Computed values

amorphous Al2O3 bearing 7.2 OH groups per square nanometer, C atom (in C12H31N4W; bonded to 3 H and N; 0.6 Å above the adsorbate-free surface's top heavy atom; one of 3 alike) of reacted W(NtBu)2(NMe2)2 (turned into C12H31N4W (with H from the slab, on O)), areal coverage of 0.45 per square nanometer / PBEsol ΔSCF on r2SCAN+rVV10 geometries (remark: not checked against measurements; one small patch, and a learned potential made the glass; the surface is metastable, as it has a lower form; other products may be lower) / core-level C 1s binding-energy shift (relative to C bonded to 3 H and N in gaseous W(NtBu)2(NMe2)2): -0.31 eV
hydroxylated monoclinic HfO2(-111), with 2.3 terminal OH and 2.3 bridging OH per nm², C atom (in C6H16HfN2; bonded to 3 H and C; C-C 1.52 Å) of the adsorbed product of the step O-H* + O-Hf(NEtMe)3* → (O)2Hf(NEtMe)2* + HNEtMe (earlier: Hf(NEtMe)4 binds at O-H and loses NEtMe as HNEtMe), coverage 0.76 per nm² / HSE06 ΔSCF on r2SCAN+rVV10 geometries (remark: not checked against measurements; the product may have lower forms) / ΔBE(C 1s) vs. C bonded to 3 H and 1 C in Hf(NEtMe)4(g): -0.12 eV
α-cristobalite SiO2(101) with 4.9 single silanols per nm², C atom (in C4H11O2Si; bonded to 2 H and 2 C) of the adsorbed product of the step O-Si(nPr)(OMe)2* + H2O → O-Si(nPr)(OH)(OMe)* + MeOH (earlier: Si(nPr)(OMe)3 binds at O-H and loses OMe as MeOH), coverage 0.61 per nm² / HSE06 ΔSCF on r2SCAN+rVV10 geometries (remark: not checked against measurements; the product may have lower forms) / core-level C 1s binding-energy shift (relative to C bonded to 2 H and 2 C in gaseous Si(nPr)(OMe)3): -0.18 eV
Mo(110) (clean surface), C atom (bonded to 3 H and N; one of 6 alike) of intact adsorbed ZrCp(NMe2)3, areal coverage of 0.89 per square nanometer / r2SCAN ΔSCF on r2SCAN+rVV10 geometries (remark: not checked against measurements) / shift in carbon 1s binding energy from that of carbon bonded to 3 H and N in gaseous cyclopentadienyl tris(dimethylamino)zirconium, after addition of the adsorbate-free surface's work function: -0.35 eV / initial-state part of the C 1s shift (relative to C bonded to 3 H and N in gaseous ZrCp(NMe2)3, after adding the adsorbate-free surface's work function): 2.21 eV / final-state (screening) part of the C 1s shift (relative to C bonded to 3 H and N in gaseous ZrCp(NMe2)3, after adding the adsorbate-free surface's work function): -2.56 eV
pristine CoSi2(111) terminated by a complete Si–Co–Si triple layer, C atom (bonded to 3 H and C; one of 2 alike) of intact adsorbed AlMe2(OiPr), areal coverage of 0.91 per square nanometer / r2SCAN ΔSCF on r2SCAN+rVV10 geometries (remark: not checked against measurements; at best metastable, as a reacted form is lower) / core-level C 1s binding-energy shift (relative to C bonded to 3 H and C in gaseous AlMe2(OiPr), after adding the adsorbate-free surface's work function): -0.39 eV / initial-state part of the C 1s shift (relative to C bonded to 3 H and C in gaseous AlMe2(OiPr), after adding the adsorbate-free surface's work function): 1.22 eV / final-state (screening) part of the C 1s shift (relative to C bonded to 3 H and C in gaseous AlMe2(OiPr), after adding the adsorbate-free surface's work function): -1.61 eV
hydroxylated monoclinic ZrO2(-111), with 4.5 bridging OH per nm², C atom (in C3H9Si; bonded to 3 H and Si; one of 3 alike) of the adsorbed product of the step O-H* + SiMe3(NMe2) → O-SiMe3* + HNMe2, coverage 0.75 per nm² / HSE06 ΔSCF on r2SCAN+rVV10 geometries (remark: not checked against measurements; the product may have lower forms) / ΔBE(C 1s) vs. C bonded to 3 H and 1 Si in Me3SiNMe2(g): -0.77 eV
Si(100)-(2×1), with one OH and one H on each dimer, and every OH on the same side of the row, C atom (in C2HF3O2; bonded to 3 F and C) of reacted CF3COOH (inserted into a surface Si-Si bond), coverage 0.85 per nm² / PBEsol ΔSCF on r2SCAN+rVV10 geometries (remark: not checked against measurements; other products may be lower; less sure, as electrons probably drifted into a level that the hole pulls down) / C 1s binding energy minus that of C bonded to 3 F and C in gaseous CF3COOH: -2.50 eV
0.25 ML O(fcc)/Ir(111)-(2×2), C atom (bonded to H and 2 C, and to O of the surface) of intact adsorbed benzene, areal coverage of 0.98 per square nanometer / PBEsol ΔSCF on r2SCAN+rVV10 geometries (remark: not checked against measurements; a bond of the surface opens) / core-level C 1s binding-energy shift (relative to C bonded to H and 2 C in gaseous C6H6, after adding the adsorbate-free surface's work function): 0.80 eV
4H-silicon carbide, Ge(Si)-H(i) complex, 4H polytype, charge +1, on the Si site with 4 C at 1.89 to 1.90 Å, atom: C with 1 H at 1.11 Å, 3 Si at 1.93 to 2.03 Å and 1 Ge at 2.04 Å, 1.1 Å from the defect / HSE06 ΔSCF on r2SCAN geometries (remark: such values missed their lab check; it made C-H's shift too negative) / C 1s core-level shift relative to the same site in the perfect crystal: 1.46 eV / C 1s binding energy minus its site-averaged value in the defect-free lattice: 1.48 eV
Ru(0001) slab with an ordered (2×2) overlayer of O adatoms in threefold hcp positions (¼ monolayer), C atom (in C9H15Pt; bonded to 2 H and C, and to 2 Ru of the surface) of the adsorbed product of the step Pt(MeCp)Me3 → C9H15Pt* + H* (Pt(MeCp)Me3 dissociates at a C-H bond of the ring's methyl), areal coverage of 0.99 per square nanometer / RPBE ΔSCF on r2SCAN+rVV10 geometries (remark: not checked against measurements; the product may have lower forms) / core-level C 1s binding-energy shift (relative to C bonded to 3 H and C in gaseous Pt(MeCp)Me3, after adding the adsorbate-free surface's work function): -1.73 eV
4H-SiC/SiO2 heterostructure formed on the polar faces, added C atom (bonded to 4 C at 1.66 to 1.67 Å; 6.4 Å into the 4H-SiC from the interface at the C face (000-1) of 4H-SiC) at C on Si's site (charge 0; 6.4 Å into the 4H-SiC from the interface at the C face (000-1) of 4H-SiC) in a stack / PBEsol ΔSCF on HSE06 geometries (remark: atoms' shifts narrowly missed their lab check; one small model of the interface) / C 1s BE shift (reference: mean peak position inside defect-free 4H-SiC): 3.23 eV / initial-state contribution to the C 1s core-level shift relative to the mean line position inside defect-free 4H-SiC: 3.31 eV / final-state term of ΔBE(C 1s) vs. avg. BE inside defect-free 4H-SiC: -0.08 eV
bare amorphous InGaZnO4 substrate, C atom (bonded to H and 2 O) of intact adsorbed HCOOH, areal coverage of 0.86 per square nanometer / r2SCAN ΔSCF on r2SCAN+rVV10 geometries (remark: not checked against measurements; one small patch, and a learned potential made the glass; at best metastable, as a reacted form is lower; less sure, as electrons probably drifted into a level that the hole pulls down) / ΔBE(C 1s) vs. C bonded to H and 2 O in HCOOH(g): -0.70 eV / final-state (screening) part of the C 1s shift (relative to C bonded to H and 2 O in gaseous HCOOH): -2.23 eV
bare Si0.5Ge0.5(100) slab with surface dimers buckled in a p(2 × 2) pattern, C atom (bonded to H and 2 C; one of 3 alike) of intact adsorbed pyridine, areal coverage of 0.82 per square nanometer / PBEsol ΔSCF on r2SCAN+rVV10 geometries (remark: not checked against measurements; one random arrangement of the alloy; less sure, as electrons probably drifted into a level that the hole pulls down) / core-level C 1s binding-energy shift (relative to C bonded to H and 2 C in gaseous pyridine, 1.39 and 1.39 Å from its heavy neighbours): -0.46 eV
clean RuAl(110) slab, C atom (in C8H12Pt; bonded to H and 2 C, and to Ru of the surface; C-C 1.46 to 1.47 Å, C-surface Ru 2.33 Å) of reacted Pt(MeCp)Me3 (split into C8H12Pt (on Al and Ru), CH3 (on Al and Ru) and H (on Ru)), areal coverage of 1.00 per square nanometer / r2SCAN ΔSCF on r2SCAN+rVV10 geometries (remark: not checked against measurements; other products may be lower) / core-level C 1s binding-energy shift (relative to C bonded to H, 2 C and Pt in gaseous Pt(MeCp)Me3, 1.41, 1.43 and 2.33 Å from its heavy neighbours, after adding the adsorbate-free surface's work function): -1.86 eV / initial-state part of the C 1s shift (relative to C bonded to H, 2 C and Pt in gaseous Pt(MeCp)Me3, 1.41, 1.43 and 2.33 Å from its heavy neighbours, after adding the adsorbate-free surface's work function): 0.57 eV / final-state (screening) part of the C 1s shift (relative to C bonded to H, 2 C and Pt in gaseous Pt(MeCp)Me3, 1.41, 1.43 and 2.33 Å from its heavy neighbours, after adding the adsorbate-free surface's work function): -2.43 eV
β-silicon nitride, Al(Si)-C(Si) complex, charge -1, atom: C with 4 N at 1.45 to 1.58 Å, part of the defect / r2SCAN ΔSCF (remark: such values missed their lab check) / C 1s core-level binding energy shift relative to substitutional C on the Si site in charge state 0: -0.67 eV / initial-state C 1s binding-energy shift with respect to the C_Si defect with charge 0: -0.69 eV / final-state component of the C 1s CLS (vs. C_Si with q = 0): 0.02 eV
Cu(111) (clean surface), C atom (bonded to H, C and N; one of 2 alike) of intact adsorbed 1,3-dimethylimidazol-2-ylidene, areal coverage of 1.14 per square nanometer / r2SCAN ΔSCF on r2SCAN+rVV10 geometries (remark: not checked against measurements; the hole is probably overscreened in this small cell; a charge-transfer final state, so the main line may lie higher) / core-level C 1s binding-energy shift (relative to C bonded to H, C and N in gaseous IMe, after adding the adsorbate-free surface's work function): 0.15 eV / final-state (screening) part of the C 1s shift (relative to C bonded to H, C and N in gaseous IMe, after adding the adsorbate-free surface's work function): -1.97 eV